First-principles data

## tetragonal CoNiTe2O2 (P4mm, No. 99), biaxial ε∥ = +1.2%, (001) plane
PBEsol+SOC results
net moment: 0.12 μB per atom

## CaMnCr4Se8 (F-43m), -0.5% uniaxial strain along [111]
r2SCAN results
net moment: 1.21 μB per atom

## hexagonal RuAu3 (P-6m2, No. 187)
HSE06 results
net moment: 0.50 μB per atom

## tetragonal NaSmO2 (I41/amd, No. 141)
HISS results
net moment: 1.25 μB per atom

## orthorhombic Fe2BiSbO8 (Immm, No. 71)
r2SCAN+rVV10 results
net moment: 0.00 μB per atom

## monoclinic InGaAlVAs4 (Pm, No. 6)
r2SCAN+rVV10 results
net moment: 0.25 μB per atom

## Co3MgC (Pm-3m), on the lattice of Co3ZnC
TASK results
net moment: 0.23 μB per atom

## tetragonal FeIr2Cd3 (P4/mmm, No. 123), at the lattice parameters of FeIr2Al3
r2SCAN results
net moment: 0.46 μB per atom

## AgNi2AlO4 (I-42m)
HSE03 results
net moment: 0.50 μB per atom

## trigonal FeIr2 (P-3m1, No. 164)
LDA results
net moment: 0.72 μB per atom

## tetragonal NaLaVO4 (P4/nmm, No. 129), uniaxial strain ε = -1.5% along [001]
r2SCAN results
remark: not the ground state
net moment: 0.14 μB per atom

## cubic CrMn2Ga (Fm-3m, No. 225)
LDA results
remark: doubtful
net moment: 0.93 μB per atom